Computed values

| formula | case | functional | remark | C_Q(¹⁷O) [MHz] |
|---|---|---|---|---|
| non-crystalline InGaZnO4 | O atom (bonded to 2 Ga and 1 Zn at 1.85 to 1.94 Å), quenched structure 5, no defects | LAK on r²SCAN geometries | such values missed their lab check; a learned potential made the glass | 4.90 |